## BaO$_6$SnTi$_2$ (space group Amm2, orthorhombic)
RPBE results
remark: doubtful: it relaxed to a cell whose proportions differ from the given one's by over 8%
electron band mass: 1.75 m_e

## CsCl-type thallous bromide (space group Pm-3m, cubic)
MS2 results
electron band mass: 0.20 m_e
expt.: electron mass 0.525 m_e (CsCl structure, polaron mass, R point)